bare W(110), Hf atom (bonded to 4 O, and to W of the surface) of intact adsorbed Hf(OMe)4, coverage 0.88 per nm² by RPBE ΔSCF on r²SCAN+rVV10 geometries (remark: not checked against measurements; less sure for a transition metal in a compound) → core-level Hf 4f7/2 binding-energy shift (relative to Hf bonded to 4 O in gaseous Hf(OMe)4, after adding the adsorbate-free surface's work function) -1.60 eV
hydroxyl-covered monoclinic HfO2(-111) with OH densities of 2.3 nm⁻² (terminal) and 2.3 nm⁻² (bridging), Hf atom (in C2H6HfO2; bonded to 2 O, and to 3 O of the surface) of the adsorbed product of the step O-H* + O-Hf(OMe)3* → (O)2Hf(OMe)2* + MeOH (earlier: Hf(OMe)4 monomer binds at O-H and loses OMe as MeOH), surface coverage 0.76 nm⁻² by HSE06 ΔSCF on r²SCAN+rVV10 geometries (remark: its lab check passed, but had no case like this; the product may have lower forms; less sure for a transition metal in a compound) → ΔBE(Hf 4f7/2) vs. the substrate peak -0.22 eV
silanol-terminated SiO2 (α-cristobalite, (101) face) with 4.9 single ≡Si–OH sites per nm², Hf atom (in C8H21HfO4; bonded to 4 O, and to 2 O of the surface) of reacted Hf(OEt)4 (turned into C8H21HfO4 (with H from the slab, on O)), surface coverage 0.61 nm⁻² by HSE06 ΔSCF on r²SCAN+rVV10 geometries (remark: not checked against measurements; other products may be lower; less sure for a transition metal in a compound) → core-level Hf 4f7/2 binding-energy shift (relative to Hf bonded to 4 O in gaseous Hf(OEt)4) 0.05 eV
gaseous tetrakis(tert-butoxo)hafnium (Hf(OtBu)4), Hf atom (bonded to 4 O), free molecule by RPBE ΔSCF on r²SCAN+rVV10 geometries (remark: its lab check passed, but lacked some of these elements; less sure for a transition metal in a compound) → Hf 4f7/2 core-level shift with respect to Hf bound to 4 Cl atoms in gaseous HfCl4 -3.13 eV
bare (110) face of InP, Hf atom (in Cl3Hf; bonded to 3 Cl, and to P of the surface) of the adsorbed product of the step HfCl4 → HfCl3* + Cl*, surface coverage 0.68 nm⁻² by r²SCAN ΔSCF on r²SCAN+rVV10 geometries (remark: not checked against measurements; the product may have lower forms; less sure, as electrons probably drifted into a level that the hole pulls down; less sure for a transition metal in a compound) → Hf 4f7/2 core-level shift with respect to Hf bound to 4 Cl atoms in gaseous HfCl4 -2.14 eV, electronic relaxation part of the hafnium 4f7/2 XPS shift, referenced to Hf attached to 4 Cl in HfCl4 vapour -2.25 eV
hydroxylated α-Al2O3(0001), with 15.3 bridging OH per nm², Hf atom (in C6H16HfN2; bonded to 2 N, and to 3 O of the surface) of the adsorbed product of the step O-H* + O-Hf(NEtMe)3* → (O)2Hf(NEtMe)2* + HNEtMe (earlier: Hf(NEtMe)4 binds at O-H and loses NEtMe as HNEtMe), coverage 0.73 per nm² by r²SCAN ΔSCF on r²SCAN+rVV10 geometries (remark: not checked against measurements; the product may have lower forms; less sure for a transition metal in a compound) → Hf 4f7/2 BE shift (ref. Hf bound to 4 N in gaseous TEMAH) -0.40 eV, initial-state part of the Hf 4f7/2 shift (relative to Hf bonded to 4 N in gaseous Hf(NEtMe)4) 0.06 eV, final-state (screening) part of the Hf 4f7/2 shift (relative to Hf bonded to 4 N in gaseous Hf(NEtMe)4) -0.46 eV
surface-hydroxylated m-ZrO2(-111) (4.5 OH_br/nm²), Hf atom (in Cl2HHfO; bonded to O and 2 Cl, and to 3 O of the surface) of the adsorbed product of the step O-HfCl3* + H2O → O-HfCl2(OH)* + HCl (earlier: HfCl4 binds at O-H and loses Cl as HCl), surface coverage 0.75 nm⁻² by r²SCAN ΔSCF on r²SCAN+rVV10 geometries (remark: not checked against measurements; the product may have lower forms; less sure for a transition metal in a compound) → Hf 4f7/2 core-level shift with respect to Hf bound to 4 Cl atoms in gaseous HfCl4 -3.25 eV, initial-state contribution to the Hf 4f7/2 core-level shift relative to Hf bonded to 4 Cl in gas-phase HfCl4 -2.10 eV, electronic relaxation part of the hafnium 4f7/2 XPS shift, referenced to Hf attached to 4 Cl in HfCl4 vapour -1.15 eV
bare (100) face of TiN, Hf atom (in C6H18HfN3; bonded to 3 N, and to N of the surface) of the adsorbed product of the step Hf(NMe2)4 → Hf(NMe2)3* + NMe2*, surface coverage 0.86 nm⁻² by RPBE ΔSCF on r²SCAN+rVV10 geometries (remark: not checked against measurements; the program warned about the relaxation's electronic state; the product may have lower forms; less sure for a transition metal in a compound) → core-level Hf 4f7/2 binding-energy shift (relative to Hf bonded to 4 N in gaseous Hf(NMe2)4, after adding the adsorbate-free surface's work function) -1.99 eV
Cl/Si(100)-(2×1) (1 ML, one Cl per dimer atom), Hf atom (in C4H12HfO4; bonded to 4 O, and to 2 Cl of the surface) of reacted Hf(OMe)4 (turned into C4H12Cl2HfO4 (with Cl2 from the slab, on Si)), surface coverage 0.85 nm⁻² by PBEsol ΔSCF on r²SCAN+rVV10 geometries (remark: not checked against measurements; other products may be lower; less sure for a transition metal in a compound) → core-level Hf 4f7/2 binding-energy shift (relative to Hf bonded to 4 O in gaseous Hf(OMe)4) 0.23 eV
NH2/NH-terminated a-Si3N4 (4.3 NH2 nm⁻², 4.3 NH nm⁻²), Hf atom (in Cl3Hf; bonded to 3 Cl, and to 3 N of the surface) of the adsorbed product of the step N-H* + HfCl4 → N-HfCl3* + HCl, surface coverage 0.86 nm⁻² by r²SCAN ΔSCF on r²SCAN+rVV10 geometries (remark: not checked against measurements; one small patch, and a learned potential made the glass; the surface is metastable, as it has a lower form; the product may have lower forms; less sure, as electrons probably drifted into a level that the hole pulls down; less sure for a transition metal in a compound) → Hf 4f7/2 core-level shift with respect to Hf bound to 4 Cl atoms in gaseous HfCl4 -3.43 eV, electronic relaxation part of the hafnium 4f7/2 XPS shift, referenced to Hf attached to 4 Cl in HfCl4 vapour -1.25 eV
OH-terminated β-Ga2O3(010) with 5.8 terminal and 5.8 bridging hydroxyls per nm², Hf atom (in C6H18HfN3; bonded to 3 N, and to 4 O of the surface) of the adsorbed product of the step O-H* + Hf(NMe2)4 → O-Hf(NMe2)3* + HNMe2, surface coverage 0.73 nm⁻² by r²SCAN ΔSCF on r²SCAN+rVV10 geometries (remark: not checked against measurements; the product may have lower forms; less sure for a transition metal in a compound) → Hf 4f7/2 binding energy shift relative to Hf bonded to 4 N in gas-phase Hf(NMe2)4 0.30 eV, initial-state part of the Hf 4f7/2 shift (relative to Hf bonded to 4 N in gaseous Hf(NMe2)4) 1.12 eV, final-state (screening) part of the Hf 4f7/2 shift (relative to Hf bonded to 4 N in gaseous Hf(NMe2)4) -0.82 eV